Simulation summary

compound; symmetry; case; method; remark; result
Bi3SbTe6; R-3m; interstitial Ar, an ordered alloy, with the pure elements as reservoirs; rev-vdW-DF2 with HSE06 band edges; "a lower state may be missing; not converged with the cell's size; not checked against measurements"; "formation energy with Fermi level in mid gap 1.93 eV; most stable charge with Fermi level in mid gap 0.00 e"
LiNbO3-type TaLiO3; -; P at the Ta position, Δμi = 0 for all elements, relative to the elemental phases; rev-vdW-DF2 with HSE06 band edges; not checked against measurements; "formation energy with Fermi level in mid gap 4.92 eV; most stable charge with Fermi level in mid gap 0.00 e"
ordered In0.25Al0.75P; P-43m; N in an interstitial position, atomically ordered alloy, each species in equilibrium with its pure elemental phase; rev-vdW-DF2 with HSE06 band edges; "a lower state may be missing; not checked against measurements"; "formation energy with Fermi level in mid gap 1.75 eV; most stable charge with Fermi level in mid gap 0.00 e"
Si2CN4; Aea2; interstitial Pt, with the pure elements as reservoirs; rev-vdW-DF2 with HSE06 band edges; "a lower state may be missing; not checked against measurements"; "formation energy with Fermi level in mid gap 3.04 eV; most stable charge with Fermi level in mid gap 0.00 e"
ordered In0.25Al0.75As; P-43m; Y at the Al position, atomically ordered alloy, each species in equilibrium with its pure elemental phase; DFT-HSE06; "a hybrid suits this metal reservoir poorly; not checked against measurements"; "formation energy with Fermi level in mid gap -0.46 eV; most stable charge with Fermi level in mid gap 0.00 e; formation energy with Fermi level at valence band top (charge 0) -0.46 eV"
rutile MgF2; P4_2/mnm; Fe in an interstitial position, Δμi = 0 for all elements, relative to the elemental phases; DFT-HSE06; "a lower state may be missing; a hybrid suits this metal reservoir poorly; not checked against measurements"; "formation energy with Fermi level in mid gap 2.14 eV; most stable charge with Fermi level in mid gap 2 e; formation energy with Fermi level at valence band top (charge +3) -9.84 eV; formation energy with Fermi level at valence band top (charge +2) -7.33 eV; formation energy with Fermi level at valence band top (charge +1) -1.25 eV"
ordered In0.75Al0.25As; P-43m; Sc at the Al position, atomically ordered alloy, each species in equilibrium with its pure elemental phase; rev-vdW-DF2 with HSE06 band edges; not checked against measurements; "formation energy with Fermi level in mid gap -0.47 eV; most stable charge with Fermi level in mid gap 0.00 e"
Al7BN8; Cm; Ce at the Al position, ordered alloy, Wyckoff 4b, NN: 4 N, d_avg = 1.90 Å, Δμi = 0 vs. pure elements; rev-vdW-DF2 with HSE06 band edges; "not converged with the cell's size; not checked against measurements"; "formation energy with Fermi level in mid gap 2.52 eV; most stable charge with Fermi level in mid gap 1 e"
rutile GeO2; P4_2/mnm; Mn in an interstitial position, Δμi = 0 for all elements, relative to the elemental phases; rev-vdW-DF2 with HSE06 band edges; "a lower state may be missing; an unsure finite-size correction; not checked against measurements"; "formation energy with Fermi level in mid gap 1.41 eV; most stable charge with Fermi level in mid gap 3 e"
gamma-InSe; R3m; Co in an interstitial position, Δμi = 0 for all elements, relative to the elemental phases; r2SCAN+rVV10 with HSE06 band edges; "a lower state may be missing; not checked against measurements"; "formation energy with Fermi level in mid gap 1.49 eV; most stable charge with Fermi level in mid gap 1 e"
ordered Mg0.5Zn0.5Se; P-4m2; Ca at the Mg position, atomically ordered alloy, each species in equilibrium with its pure elemental phase; DFT-HSE06; not checked against measurements; "formation energy with Fermi level in mid gap -0.52 eV; most stable charge with Fermi level in mid gap 0.00 e; formation energy with Fermi level at valence band top (charge 0) -0.52 eV"
zinc-blende AlP; F-43m; Se on P's site, with the pure elements as reservoirs; r2SCAN with HSE06 band edges; not checked against measurements; "formation energy with Fermi level in mid gap -0.45 eV; most stable charge with Fermi level in mid gap 1 e"
rhombohedral Bi2Se3; R-3m; interstitial Ti, with the pure elements as reservoirs; r2SCAN+rVV10 with HSE06 band edges; "a lower state may be missing; not checked against measurements"; "formation energy with Fermi level in mid gap -1.77 eV; most stable charge with Fermi level in mid gap 3 e"
ordered AlSb0.5As0.5; P-4m2; I at the Sb position, atomically ordered alloy, each species in equilibrium with its pure elemental phase; rev-vdW-DF2 with HSE06 band edges; not checked against measurements; "formation energy with Fermi level in mid gap 0.93 eV; most stable charge with Fermi level in mid gap 2 e"
cubic Dy2O3; -; La at the Dy position, site 8a, first shell 6 × O at 2.28 Å on average, μi = μi(elemental); rev-vdW-DF2 with HSE06 band edges; "the guest's 4f shell is frozen; not checked against measurements"; formation energy with Fermi level in mid gap 0.42 eV
InN; -; Li at the In position, Δμi = 0 for all elements, relative to the elemental phases; r2SCAN with HSE06 band edges; "an unsure finite-size correction; not checked against measurements"; "formation energy with Fermi level in mid gap 1.89 eV; most stable charge with Fermi level in mid gap 2 e"
Cu2O; Pn-3m; Pb at the Cu position, Δμi = 0 for all elements, relative to the elemental phases; rev-vdW-DF2 with HSE06 band edges; "not converged with the cell's size; not checked against measurements"; "formation energy with Fermi level in mid gap 0.62 eV; most stable charge with Fermi level in mid gap 1 e"
3R-MoS2; R3m; interstitial Au, with the pure elements as reservoirs; rev-vdW-DF2 with HSE06 band edges; "a lower state may be missing; not checked against measurements"; "formation energy with Fermi level in mid gap 2.74 eV; most stable charge with Fermi level in mid gap 1 e"
cristobalite-like GeSe2; I-42d; Au at the Ge position, Δμi = 0 for all elements, relative to the elemental phases; DFT-HSE06; not checked against measurements; "formation energy with Fermi level in mid gap 2.26 eV; most stable charge with Fermi level in mid gap -1 e; formation energy with Fermi level at valence band top (charge +2) 1.96 eV; formation energy with Fermi level at valence band top (charge +1) 2.29 eV; formation energy with Fermi level at valence band top (charge -1) 3.48 eV; formation energy with Fermi level at valence band top (charge -2) 5.22 eV"
Ta3N5; Cmcm; vanadium at the Ta position, 8f position, 6-fold N coordination at mean distance 2.09 Å, μi set to the elemental phases; r2SCAN with HSE06 band edges; not checked against measurements; "formation energy with Fermi level in mid gap 1.66 eV; most stable charge with Fermi level in mid gap 0.00 e"
InAl7N8; Cm; Nb on Al's site, an ordered alloy, on the 4b site with 4 N neighbours at a mean 1.90 Å, with the pure elements as reservoirs; r2SCAN with HSE06 band edges; not checked against measurements; "formation energy with Fermi level in mid gap 2.03 eV; most stable charge with Fermi level in mid gap 2 e"
galena (PbS); Fm-3m; interstitial Li, with the pure elements as reservoirs; r2SCAN+rVV10 with HSE06 band edges; "a lower state may be missing; not checked against measurements"; "formation energy with Fermi level in mid gap -0.83 eV; most stable charge with Fermi level in mid gap 1 e"
ordered Hf0.5Zr0.5O2; P-1; Rh at the Zr position, atomically ordered alloy, growth limit most favourable to defect formation, rhodium and zirconium chemical potentials of -0.32 and -8.68 eV, respectively, measured from the elements; r2SCAN with HSE06 band edges; not checked against measurements; formation energy with Fermi level in mid gap 1.06 eV
ordered ZnSe0.25S0.75; P-43m; C at the Se position, atomically ordered alloy, each species in equilibrium with its pure elemental phase; DFT-HSE06; not checked against measurements; "formation energy with Fermi level in mid gap 5.66 eV; most stable charge with Fermi level in mid gap -1 e; formation energy with Fermi level at valence band top (charge +4) 4.86 eV; formation energy with Fermi level at valence band top (charge +3) 4.91 eV; formation energy with Fermi level at valence band top (charge +2) 5.37 eV; formation energy with Fermi level at valence band top (charge 0) 6.36 eV"